Relaxed structures from a DFT study of these cases:
- an O vacancy with added H near the interface of HfO2/SiO2 on Si(001) (model 2)
- an O vacancy near the interface of HfO2/SiO2 on Si(001) (model 2)

They can include metastable forms and reference structures, such as a clean host or a free molecule. Learned potentials proposed many of the starting structures, and made any amorphous part.

A periodic cell (H5Hf33O129Si122, charge +1), relaxed in r2SCAN:
289
Lattice="10.8885 0 0 0 10.8885 0 -0.2638 -0.329 39.0348" pbc="T T T"
O 7.977 8.041 0.22
O 2.779 8.126 0.263
O 2.691 2.635 0.37
Si 7.391 1.68 0.645
Si 1.691 6.948 0.597
Si 9.055 9.227 0.577
Si 9.005 3.497 0.736
Si 6.86 6.935 0.687
Si 1.598 1.486 0.757
Si 3.776 3.768 0.818
Si 3.875 9.252 0.755
Si 10.816 8.081 1.751
Si 5.5 2.583 1.874
Si 8.058 5.3 1.925
Si 10.803 2.603 1.986
Si 2.656 5.378 2.088
Si 5.399 8.098 2.1
Si 2.703 10.792 2.06
Si 8.133 10.822 2.062
Si 9.495 6.705 3.222
Si 4.125 1.273 3.337
Si 6.728 3.985 3.347
Si 1.251 9.406 3.286
Si 9.55 1.221 3.419
Si 1.24 4.017 3.372
Si 4.054 6.701 3.429
Si 6.732 9.504 3.421
Si 8.135 2.633 4.697
Si 2.703 2.653 4.663
Si 10.8 5.394 4.714
Si 2.64 8.087 4.694
Si 8.152 8.08 4.654
Si 5.405 5.33 4.757
Si -0.007 10.754 4.756
Si 5.386 10.83 4.793
Si 1.366 1.274 6.054
Si 6.778 1.306 6.101
Si 4.028 3.994 6.102
Si 9.467 4.011 6.08
Si 1.302 6.736 6.077
Si 6.788 6.727 6.053
Si 3.998 9.443 6.09
Si 9.484 9.421 6.09
Si -0.012 2.644 7.405
Si 2.672 5.384 7.441
Si 8.122 5.382 7.448
Si 5.4 8.078 7.416
Si 8.128 10.813 7.441
Si 5.423 2.662 7.465
Si -0.038 8.087 7.464
Si 2.679 10.82 7.467
Si 4.063 1.289 8.804
Si 9.502 1.301 8.784
Si 1.326 4.014 8.795
Si 6.776 4.041 8.839
Si 4.044 6.738 8.819
Si 9.484 6.733 8.818
Si 6.758 9.441 8.787
Si 1.307 9.466 8.833
Si 5.418 -0.079 10.149
Si 2.721 2.676 10.145
Si 10.806 -0.07 10.181
Si 8.194 2.697 10.173
Si -0.05 5.361 10.161
Si 5.406 5.392 10.207
Si 2.689 8.115 10.19
Si 8.123 8.102 10.173
Si 1.31 1.335 11.446
Si 6.818 1.295 11.45
Si 1.289 6.728 11.509
Si 4.076 4 11.571
Si 9.534 4.051 11.621
Si 6.786 6.756 11.567
Si 4.062 9.488 11.552
Si 9.436 9.465 11.582
Si 2.638 0.012 12.806
Si 8.09 0.008 12.928
Si 5.529 2.609 12.864
Si 0.084 2.675 12.927
Si 2.66 5.391 12.865
Si -0.084 8.064 12.901
Si 5.453 8.148 12.924
Si 8.121 5.404 12.987
Si 1.302 9.496 14.132
Si 9.557 1.341 14.236
Si 4.019 1.352 14.158
Si 4.057 6.735 14.177
Si 6.83 3.951 14.346
Si 1.451 4.014 14.379
Si 9.437 6.791 14.412
Si 6.678 9.612 14.36
Si 5.032 5.015 15.406
Si 2.787 8.252 15.408
Si 3.465 3.227 15.501
Si 10.693 10.637 15.516
Si 10.678 5.133 15.608
Si 4.857 10.602 15.611
Si 8.507 2.855 15.687
Si 8.306 8.565 15.663
O 3.851 9.354 16.013
O 9.571 9.539 16.07
O 9.582 4.025 16.184
O 1.899 7.505 16.601
H 0.455 0.326 16.725
H 5.306 5.365 16.831
O 5.044 0.485 17.04
O 8.055 2.002 17.003
O 3.819 2.828 17.083
Si 1.032 6.313 17.248
O 7.62 8.299 17.154
H 9.867 7.365 17.456
Si 4.632 1.751 17.975
O 10.587 7.208 18.094
O 1.9 5.573 18.406
O 7.497 10.711 18.449
Si 7.574 1.471 18.461
Si 7.469 9.102 18.57
O 6.07 2.1 18.676
O 3.726 7.35 18.922
O 3.547 1.505 19.179
O 3.971 9.919 19.212
O 6.155 8.507 19.341
O 8.771 8.595 19.426
O 8.624 1.962 19.58
Si 2.925 6.097 19.581
Si 10.17 7.843 19.679
Si 4.567 8.501 19.698
O 4.074 5.111 20.128
O 0.549 8.633 20.143
Si 3.543 0.249 20.166
O 10.418 3.764 20.549
O 9.829 6.492 20.528
Si 9.612 2.358 20.829
O 6.687 5.63 20.802
O 1.912 6.452 20.823
O 2.143 10.709 20.901
O 10.684 1.109 21.025
Si 5.23 5.08 21.288
O 4.073 8.373 21.253
O 4.559 0.498 21.388
O 6.961 10.274 21.607
O 5.307 3.54 21.748
Hf 8.159 6.523 21.748
Hf 1.914 8.416 21.679
Hf 0.228 5.17 21.837
Si 0.969 0.468 21.923
O 8.709 2.421 22.182
O 9.096 8.475 22.168
Si 5.676 0.022 22.404
O 6.806 7.845 22.648
Si 7.719 9.227 22.6
O 0.612 9.906 22.621
O 4.883 5.906 22.666
O 9.196 5.336 22.858
O 0.531 7.263 22.937
O 1.635 1.457 22.965
O -0.004 3.586 23.01
O 2.005 4.95 23.106
O 6.139 1.301 23.303
O 2.872 8.126 23.472
Hf 5.43 3.188 23.641
O 5.362 9.85 23.613
Hf 4.883 7.665 23.653
Hf 9.115 3.295 23.92
O 8.171 10.003 23.945
Hf 10.339 8.795 24.033
Hf 1.607 3.115 24.115
O 7.165 3.943 24.218
O 3.633 2.682 24.301
Hf 1.927 6.495 24.447
O 8.916 7.675 24.974
Hf 6.726 0.281 25.155
O 8.263 1.793 25.233
O -0.126 2.364 25.215
O 3.772 6.516 25.192
O 0.595 5.159 25.304
O 6.128 7.429 25.299
O 0.068 10.202 25.394
O 0.631 7.767 25.59
O 5.787 1.917 25.852
O 5.18 4.289 25.868
O 9.057 4.426 25.896
O 2.054 3.329 26.131
Hf 9.942 6.279 26.111
Hf 9.806 0.78 26.271
Hf 3.894 2.643 26.425
Hf 7.143 3.549 26.35
O 5.72 9.987 26.41
Hf 7.451 8.47 26.487
O 8.224 10.386 26.46
Hf 5.131 6.198 26.755
Hf 0.22 3.652 27.022
O 3.349 0.846 27.201
Hf 1.203 9.387 27.154
O 3.086 8.68 27.263
O 6.845 5.175 27.5
O 8.928 7.472 27.483
O 9.707 2.279 27.672
O -0.171 5.495 27.841
O 0.033 -0.007 27.868
O 6.192 7.703 27.864
Hf 4.505 10.015 28.127
O 7.14 2.692 28.219
O 3.793 6.061 28.241
O 3.851 3.336 28.336
O 1.115 2.612 28.49
O 0.729 7.989 28.475
O 6.454 10.013 29.067
Hf 2.841 1.683 29.164
Hf 2.708 7.578 29.241
O 2.332 10.147 29.167
Hf 9.897 7.071 29.296
O 4.622 0.748 29.397
Hf 10.478 1.317 29.439
Hf 7.15 4.413 29.485
O 8.593 0.68 29.601
Hf 6.592 1.194 29.563
O 8.863 5.369 29.711
O 4.407 8.521 29.663
Hf 6.356 8.028 29.931
Hf 4.095 4.626 30.002
O 5.908 5.922 29.97
O 8.497 8.328 30.089
O 5.659 3.106 30.254
O 1.428 1.188 30.514
O 2.685 5.922 30.504
O 2.891 3.13 30.811
O 10.476 10.387 30.781
O 10.462 2.794 31.018
O -0.178 6.39 30.988
O 1.828 8.162 31.034
Hf 1.608 10.131 31.185
Hf 8.501 10.257 31.249
O 7.839 3.746 31.34
O 7.031 1.047 31.499
Hf 9.683 4.663 31.55
O 6.748 9.173 31.669
Hf 1.35 2.66 32.025
O 3.357 10.358 32.043
O 4.928 4.659 32.125
Hf 1.541 6.48 32.238
Hf 6.151 2.813 32.32
O 0.794 4.536 32.466
O 5.432 7.345 32.519
O 1.104 0.687 32.928
O 4.726 1.538 32.885
Si 4.754 5.955 33.119
Si 6.179 8.679 33.119
O 8.839 10.317 33.215
Si 4.181 0.082 33.281
O 9.002 5.342 33.255
O 3.195 6.235 33.32
O 0.588 7.599 33.559
O 5.257 9.841 33.752
O 6.565 3.307 34.177
O 7.401 8.401 34.155
Si 1.665 0.893 34.438
O 1.599 2.594 34.375
O 5.62 5.745 34.455
O 3.15 0.309 34.551
Si 8.544 9.516 34.596
Si 9.259 5.13 34.827
O 10.217 3.808 34.986
Si 0.05 7.641 35.069
Si 6.411 4.538 35.193
O 9.92 8.897 35.206
Si 0.827 3.568 35.52
O 10.052 6.355 35.484
O 0.772 0.39 35.672
O 7.894 4.972 35.665
O 1.657 4.908 35.757
O 7.909 10.383 35.831
O 1.346 7.547 36.077
O 5.517 4.29 36.515
Si 1.959 6.186 36.735
O 0.76 2.678 36.865
O 3.578 6.21 36.915
Si 0.245 1.145 37.02
O 9.531 1.105 37.085
Si 8.362 -0.001 37.3
Si 4.717 5.231 37.554
O 7.144 0.71 38.13
O 1.193 5.928 38.159
O 9.018 9.681 38.188
O 0.858 0.501 38.363
H 9.13 3.556 38.388
O 5.784 6.115 38.394
O 3.963 4.173 38.491
H 4.244 9.523 38.587

A periodic cell (H5Hf33O129Si122, net moment 1 μB), relaxed in r2SCAN:
289
Lattice="10.8885 0 0 0 10.8885 0 -0.2638 -0.329 39.0348" pbc="T T T"
O 7.962 8.04 0.194
O 2.757 8.119 0.248
O 2.674 2.628 0.351
Si 7.372 1.68 0.63
Si 1.671 6.94 0.588
Si 9.038 9.225 0.559
Si 1.584 1.477 0.739
Si 8.988 3.494 0.716
Si 6.847 6.933 0.668
Si 3.856 9.245 0.734
Si 3.754 3.764 0.805
Si 10.795 8.075 1.731
Si 5.479 2.579 1.853
Si 8.04 5.296 1.904
Si 10.784 2.594 1.962
Si 2.686 10.785 2.04
Si 8.11 10.816 2.041
Si 2.632 5.369 2.075
Si 5.382 8.091 2.075
Si 9.474 6.7 3.201
Si 4.105 1.266 3.315
Si 6.707 3.979 3.322
Si 1.23 9.4 3.261
Si 9.53 1.213 3.393
Si 1.216 4.006 3.352
Si 4.036 6.694 3.404
Si 6.71 9.496 3.399
Si 2.679 2.642 4.642
Si 8.129 8.071 4.632
Si 8.111 2.623 4.666
Si 5.382 5.32 4.731
Si 10.774 5.384 4.689
Si 2.619 8.078 4.663
Si -0.03 10.744 4.729
Si 5.363 10.821 4.769
Si 1.34 1.262 6.029
Si 9.439 3.999 6.05
Si 1.28 6.728 6.042
Si 6.763 6.715 6.027
Si 6.756 1.296 6.071
Si 4.004 3.985 6.076
Si 3.972 9.431 6.059
Si 9.462 9.412 6.064
Si -0.044 2.631 7.373
Si 5.399 2.65 7.434
Si 2.644 5.376 7.407
Si 8.094 5.364 7.418
Si 5.369 8.064 7.383
Si 10.832 8.075 7.43
Si 2.652 10.802 7.436
Si 8.103 10.803 7.411
Si 6.73 9.426 8.745
Si 4.035 1.273 8.763
Si 9.473 1.29 8.758
Si 1.292 4.006 8.753
Si 6.749 4.024 8.812
Si 4.011 6.726 8.787
Si 9.466 6.714 8.773
Si 1.282 9.452 8.808
Si 2.684 2.662 10.089
Si 10.806 5.343 10.128
Si 8.101 8.08 10.112
Si 5.391 10.795 10.106
Si 10.778 -0.083 10.151
Si 8.167 2.683 10.154
Si 5.369 5.373 10.169
Si 2.658 8.096 10.167
Si 1.274 1.343 11.405
Si 6.786 1.271 11.417
Si 4.027 3.975 11.52
Si 1.252 6.705 11.482
Si 6.774 6.731 11.502
Si 9.4 9.437 11.531
Si 4.04 9.478 11.512
Si 9.507 4.043 11.604
Si 2.613 0.022 12.747
Si 5.473 2.587 12.809
Si 2.613 5.347 12.831
Si 5.47 8.136 12.849
Si 8.056 -0.034 12.883
Si 0.064 2.679 12.916
Si 10.745 8.031 12.86
Si 8.086 5.398 12.959
Si 4.08 6.697 14.047
Si 1.257 9.5 14.023
Si 3.985 1.341 14.135
Si 9.523 1.303 14.171
Si 6.769 3.92 14.282
Si 6.673 9.565 14.339
Si 1.402 4.024 14.406
Si 9.388 6.778 14.402
Si 2.79 8.232 15.186
Si 4.992 4.998 15.36
Si 3.428 3.207 15.497
Si 10.668 10.614 15.46
Si 8.417 2.781 15.609
Si 10.567 5.111 15.597
Si 4.841 10.563 15.557
Si 8.295 8.535 15.697
O 3.807 9.321 15.902
O 9.54 9.552 16.037
O 9.466 3.963 16.058
O 1.854 7.333 16.204
H 0.46 0.318 16.646
H 5.293 5.385 16.768
O 5.036 0.398 17.015
O 8.015 1.965 16.964
O 3.825 2.762 17.061
O 7.553 8.354 17.17
Si 1.53 7.201 17.767
Si 4.636 1.675 17.942
O -0.064 7.271 18.118
Si 7.589 1.471 18.45
O 2.182 5.801 18.361
H 2.143 8.36 18.41
O 7.572 10.724 18.484
Si 7.58 9.117 18.607
O 6.062 2.051 18.654
O 3.557 1.381 19.142
O 4.173 7.193 19.148
O 8.887 8.595 19.407
O 4.079 9.8 19.383
O 8.641 2.011 19.555
Si 10.288 7.809 19.558
O 6.37 8.572 19.559
Si 3.119 6.063 19.662
Si 4.801 8.454 19.915
Si 3.606 0.201 20.214
O 4.081 4.912 20.237
O 0.518 8.653 20.299
O 9.895 6.499 20.496
O 10.486 3.72 20.577
O 6.693 5.727 20.717
Si 9.652 2.324 20.81
O 2.056 6.496 20.848
O 2.198 10.665 20.95
O 10.719 1.061 20.972
Si 5.359 4.984 21.25
O 4.577 0.563 21.439
O 4.249 8.314 21.453
Hf 8.199 6.619 21.64
O 5.598 3.452 21.67
Hf 1.935 8.421 21.696
Hf 0.218 5.185 21.815
O 6.984 10.401 21.762
Si 0.989 0.457 21.917
O 8.784 2.352 22.188
O 9.071 8.554 22.245
Si 5.658 0.131 22.521
O 6.781 7.859 22.616
Si 7.665 9.254 22.693
O 0.645 9.931 22.685
O 9.137 5.367 22.753
O 5.019 5.649 22.76
O 1.626 1.512 22.918
O 0.546 7.258 22.938
O -0.032 3.689 23.086
O 2.024 4.951 23.102
O 6.027 1.407 23.465
O 2.876 8.115 23.512
Hf 5.389 3.47 23.605
Hf 4.884 7.648 23.604
O 5.332 9.888 23.667
Hf 9.093 3.253 23.922
Hf 10.361 8.766 24.021
Hf 1.599 3.125 24.116
O 8.045 9.906 24.13
O 3.664 2.745 24.306
O 7.181 3.917 24.267
Hf 1.944 6.479 24.454
O 8.941 7.619 24.955
Hf 6.656 0.325 25.236
O -0.144 2.338 25.196
O 3.799 6.473 25.164
O 8.249 1.785 25.258
O 0.64 5.149 25.348
O 6.121 7.454 25.259
O 0.028 10.168 25.413
O 0.646 7.751 25.593
O 5.207 4.316 25.852
O 9.081 4.414 25.906
O 5.814 1.897 26.146
O 2.029 3.267 26.136
Hf 9.964 6.266 26.122
Hf 9.792 0.763 26.286
Hf 3.912 2.689 26.412
Hf 7.157 3.542 26.393
Hf 7.511 8.494 26.395
O 5.681 9.979 26.441
O 8.195 10.427 26.564
Hf 5.161 6.241 26.747
Hf 0.209 3.64 27.018
Hf 1.189 9.357 27.143
O 3.088 8.735 27.218
O 3.336 0.918 27.262
O 6.835 5.18 27.52
O 8.968 7.503 27.461
O 9.721 2.258 27.677
O 6.287 7.718 27.814
O 0.07 -0.002 27.877
O 10.697 5.473 27.864
Hf 4.478 10.078 28.133
O 3.826 6.155 28.246
O 7.229 2.745 28.299
O 3.865 3.453 28.314
O 1.106 2.668 28.527
O 0.74 7.945 28.462
O 6.457 10.077 29.067
Hf 2.891 1.842 29.176
O 2.321 9.985 29.203
Hf 9.918 7.069 29.288
Hf 2.715 7.673 29.27
O 4.598 0.789 29.445
Hf 10.512 1.321 29.444
Hf 7.159 4.445 29.514
O 8.609 0.722 29.649
Hf 6.595 1.226 29.576
O 4.461 8.558 29.635
O 8.865 5.392 29.742
Hf 6.415 8.088 29.849
Hf 4.127 4.742 30
O 5.932 5.993 29.982
O 8.552 8.383 30.059
O 5.64 3.158 30.257
O 1.504 1.201 30.492
O 2.712 5.997 30.528
O 2.893 3.237 30.805
O 10.502 10.428 30.799
O 10.49 2.795 31.033
O -0.165 6.383 30.992
O 1.806 8.177 31.087
Hf 1.633 10.145 31.192
Hf 8.522 10.27 31.246
O 7.841 3.753 31.361
O 6.99 1.063 31.514
Hf 9.693 4.664 31.564
O 6.786 9.133 31.662
Hf 1.38 2.684 32.021
O 4.947 4.724 32.133
O 3.379 10.333 32.07
Hf 6.127 2.844 32.313
Hf 1.539 6.486 32.258
O 0.792 4.539 32.488
O 5.341 7.418 32.627
O 4.646 1.609 32.85
O 1.135 0.713 32.921
Si 6.182 8.718 33.123
Si 4.733 5.986 33.166
O 8.852 10.328 33.217
Si 4.191 0.125 33.274
O 9.006 5.347 33.269
O 3.163 6.196 33.376
O 0.561 7.584 33.578
O 5.34 9.957 33.735
O 6.544 3.296 34.182
O 7.399 8.417 34.163
Si 1.684 0.909 34.435
O 1.612 2.608 34.382
O 5.617 5.744 34.487
O 3.169 0.326 34.561
Si 8.543 9.528 34.594
Si 9.252 5.127 34.84
O 10.214 3.806 34.996
Si 0.029 7.638 35.086
Si 6.401 4.523 35.203
O 9.909 8.902 35.222
Si 0.827 3.571 35.521
O 10.03 6.356 35.514
O 0.774 0.398 35.655
O 7.888 4.947 35.676
O 1.648 4.914 35.756
O 7.905 10.404 35.82
O 1.331 7.552 36.089
O 5.504 4.267 36.522
Si 1.949 6.188 36.733
O 0.762 2.678 36.866
O 3.569 6.213 36.906
Si 0.245 1.144 37.006
O 9.531 1.111 37.079
Si 8.357 0.009 37.289
Si 4.702 5.226 37.544
O 7.135 0.718 38.112
O 1.181 5.915 38.153
O 9.006 9.686 38.175
O 0.856 0.487 38.343
H 9.106 3.551 38.366
O 5.774 6.111 38.374
O 3.936 4.181 38.484
H 4.22 9.514 38.562

A periodic cell (H5Hf33O129Si122, net moment 1 μB), relaxed in r2SCAN:
289
Lattice="10.8885 0 0 0 10.8885 0 -0.2638 -0.329 39.0348" pbc="T T T"
O 7.953 8.018 0.202
O 2.748 8.097 0.256
O 2.668 2.606 0.358
Si 7.363 1.659 0.638
Si 1.66 6.92 0.597
Si 9.029 9.205 0.565
Si 1.578 1.453 0.743
Si 8.979 3.471 0.725
Si 6.84 6.911 0.679
Si 3.848 9.22 0.745
Si 3.748 3.743 0.808
Si 10.784 8.053 1.74
Si 5.47 2.555 1.86
Si 8.031 5.271 1.913
Si 10.775 2.566 1.966
Si 2.676 10.759 2.048
Si 8.099 10.793 2.047
Si 2.624 5.345 2.08
Si 5.372 8.065 2.087
Si 9.464 6.673 3.207
Si 4.096 1.241 3.321
Si 6.698 3.953 3.332
Si 1.222 9.373 3.272
Si 9.521 1.186 3.401
Si 1.208 3.978 3.354
Si 4.025 6.667 3.415
Si 6.702 9.471 3.406
Si 2.668 2.614 4.646
Si 8.118 8.043 4.638
Si 8.101 2.594 4.676
Si 5.371 5.291 4.741
Si 10.764 5.353 4.691
Si 2.607 8.048 4.677
Si 10.846 10.716 4.739
Si 5.353 10.793 4.775
Si 1.331 1.233 6.035
Si 6.752 6.688 6.034
Si 6.745 1.265 6.08
Si 3.991 3.953 6.082
Si 9.431 3.97 6.057
Si 1.264 6.69 6.052
Si 3.964 9.404 6.068
Si 9.45 9.379 6.071
Si 5.383 2.617 7.441
Si 10.836 2.6 7.38
Si 2.629 5.338 7.418
Si 8.084 5.336 7.423
Si 5.359 8.036 7.394
Si 10.813 8.036 7.437
Si 2.642 10.773 7.444
Si 8.089 10.767 7.419
Si 4.024 1.241 8.778
Si 9.464 1.254 8.756
Si 1.284 3.965 8.772
Si 6.734 3.995 8.808
Si 3.995 6.695 8.789
Si 9.445 6.684 8.791
Si 1.272 9.408 8.803
Si 6.719 9.393 8.766
Si 2.671 2.616 10.116
Si 8.157 2.655 10.137
Si 10.795 5.312 10.134
Si 8.076 8.042 10.143
Si 5.374 10.76 10.125
Si 10.768 10.756 10.135
Si 5.354 5.346 10.161
Si 2.649 8.066 10.177
Si 6.78 1.248 11.412
Si 1.268 1.252 11.41
Si 4.027 3.955 11.521
Si 1.242 6.673 11.491
Si 6.724 6.697 11.528
Si 4.026 9.442 11.54
Si 9.402 9.407 11.534
Si 9.495 4.006 11.595
Si 2.596 -0.046 12.795
Si 5.473 2.568 12.804
Si 2.62 5.327 12.836
Si 8.053 -0.061 12.872
Si 0.043 2.615 12.872
Si 10.756 8.019 12.875
Si 5.423 8.1 12.897
Si 8.082 5.36 12.957
Si 3.99 1.318 14.129
Si 4.018 6.687 14.142
Si 1.261 9.431 14.129
Si 9.511 1.269 14.168
Si 1.446 3.895 14.327
Si 6.77 3.888 14.291
Si 6.663 9.565 14.334
Si 9.322 6.822 14.376
Si 10.323 4.828 14.963
Si 5.012 4.984 15.377
Si 2.797 8.228 15.399
Si 3.469 3.184 15.493
Si 10.657 10.609 15.487
Si 8.405 2.729 15.624
Si 4.873 10.587 15.566
Si 8.275 8.567 15.712
O 3.863 9.348 15.952
O 9.475 3.928 16.062
O 9.523 9.562 16.091
H 0.617 5.427 16.534
H 0.436 0.349 16.662
O 2.035 7.535 16.675
H 5.326 5.347 16.79
O 5.075 0.437 17.016
O 8.033 1.913 16.987
O 3.838 2.771 17.066
O 7.534 8.339 17.171
Si 1.166 6.43 17.45
Si 4.656 1.697 17.957
O -0.103 7.145 18.153
Si 7.594 1.439 18.477
O 2.111 5.564 18.46
O 7.548 10.689 18.537
Si 7.555 9.076 18.62
O 6.081 2.057 18.678
O 3.868 7.366 19.049
O 3.567 1.452 19.162
O 8.878 8.551 19.408
O 4.133 9.905 19.374
O 6.302 8.486 19.502
O 8.651 1.989 19.572
Si 10.306 7.792 19.556
Si 3.046 6.105 19.662
Si 4.722 8.484 19.851
Si 3.612 0.267 20.229
O 4.16 5.094 20.215
O 0.584 8.656 20.199
O 10.469 3.75 20.571
O 9.924 6.527 20.559
Si 9.65 2.348 20.823
O 6.764 5.732 20.767
O 1.994 6.47 20.873
O 2.202 10.698 20.938
O 10.729 1.098 21.004
Si 5.388 5.053 21.273
O 4.21 8.307 21.4
O 4.56 0.618 21.474
O 5.544 3.503 21.669
Hf 8.238 6.637 21.708
Hf 1.929 8.43 21.684
O 6.969 10.418 21.741
Hf 0.243 5.191 21.824
Si 1.006 0.476 21.924
O 8.771 2.39 22.196
O 9.084 8.592 22.245
Si 5.658 0.156 22.522
O 6.795 7.894 22.626
Si 7.674 9.292 22.682
O 0.651 9.934 22.659
O 9.183 5.376 22.818
O 5.046 5.704 22.782
O 1.655 1.499 22.949
O 0.551 7.286 22.949
O 0.001 3.657 23.06
O 2.042 4.964 23.124
O 6.05 1.429 23.464
O 2.888 8.13 23.499
Hf 5.397 3.482 23.608
Hf 4.896 7.68 23.616
O 5.33 9.91 23.662
Hf 9.118 3.29 23.925
Hf 10.371 8.799 24.029
Hf 1.618 3.133 24.123
O 8.059 9.961 24.108
O 3.68 2.75 24.315
O 7.19 3.939 24.262
Hf 1.951 6.505 24.461
O 8.944 7.659 24.959
Hf 6.679 0.355 25.237
O -0.127 2.369 25.209
O 3.802 6.51 25.178
O 8.265 1.817 25.265
O 0.63 5.176 25.339
O 6.13 7.478 25.269
O 0.05 10.204 25.409
O 0.652 7.779 25.601
O 5.212 4.339 25.848
O 9.084 4.439 25.915
O 5.826 1.921 26.145
O 2.047 3.311 26.141
Hf 9.964 6.292 26.122
Hf 9.807 0.791 26.289
Hf 3.922 2.708 26.419
Hf 7.164 3.567 26.392
Hf 7.508 8.519 26.414
O 5.701 10.003 26.441
O 8.213 10.447 26.557
Hf 5.163 6.26 26.754
Hf 0.221 3.668 27.023
O 3.101 8.754 27.223
Hf 1.202 9.381 27.151
O 3.344 0.936 27.264
O 6.837 5.201 27.525
O 8.966 7.521 27.468
O 9.734 2.284 27.683
O 6.281 7.739 27.824
O 0.078 0.02 27.88
O -0.18 5.503 27.862
Hf 4.492 10.093 28.135
O 7.237 2.764 28.298
O 3.876 3.469 28.322
O 3.83 6.171 28.253
O 1.119 2.689 28.528
O 0.746 7.968 28.467
O 6.468 10.092 29.069
Hf 2.9 1.856 29.18
O 2.326 10.004 29.203
Hf 9.925 7.086 29.292
Hf 2.721 7.689 29.276
O 4.609 0.804 29.445
Hf 10.519 1.342 29.447
Hf 7.167 4.461 29.515
O 8.618 0.738 29.648
Hf 6.606 1.243 29.575
O 4.465 8.578 29.643
O 8.876 5.404 29.74
Hf 6.417 8.101 29.862
Hf 4.134 4.757 30.007
O 5.939 6.008 29.989
O 8.555 8.396 30.067
O 5.649 3.171 30.259
O 1.51 1.218 30.494
O 2.718 6.012 30.532
O 2.9 3.25 30.812
O 10.507 10.444 30.8
O 10.496 2.81 31.037
O -0.161 6.401 30.997
O 1.811 8.193 31.092
Hf 1.638 10.161 31.194
Hf 8.528 10.286 31.249
O 7.848 3.768 31.362
O 7.001 1.078 31.514
Hf 9.699 4.68 31.568
O 6.787 9.154 31.666
Hf 1.386 2.697 32.027
O 4.952 4.736 32.136
O 3.385 10.349 32.07
Hf 6.135 2.856 32.315
Hf 1.544 6.501 32.263
O 0.798 4.554 32.492
O 5.351 7.426 32.623
O 1.138 0.722 32.92
O 4.657 1.618 32.855
Si 6.186 8.729 33.126
Si 4.739 5.998 33.168
O 8.857 10.334 33.221
Si 4.196 0.136 33.278
O 9.009 5.357 33.274
O 3.17 6.211 33.378
O 0.568 7.592 33.588
O 5.34 9.963 33.742
O 6.552 3.31 34.182
O 7.404 8.421 34.161
Si 1.683 0.915 34.436
O 1.607 2.613 34.385
O 5.62 5.756 34.491
O 3.171 0.337 34.562
Si 8.547 9.531 34.597
Si 9.251 5.134 34.845
O 10.208 3.809 35
Si 0.033 7.642 35.095
Si 6.402 4.533 35.206
O 9.913 8.906 35.227
Si 0.82 3.57 35.528
O 10.032 6.359 35.52
O 0.771 0.398 35.652
O 7.886 4.959 35.682
O 1.642 4.912 35.761
O 7.903 10.4 35.824
O 1.331 7.551 36.102
O 5.499 4.264 36.519
Si 1.943 6.182 36.745
O 0.754 2.672 36.869
O 3.562 6.201 36.92
Si 0.242 1.136 37.009
O 9.53 1.096 37.088
Si 8.354 -0.005 37.297
Si 4.695 5.209 37.551
O 7.13 0.701 38.119
O 1.169 5.901 38.159
O 8.998 9.667 38.181
O 0.858 0.472 38.34
H 9.095 3.527 38.375
O 5.766 6.09 38.386
O 3.932 4.153 38.483
H 4.215 9.489 38.574
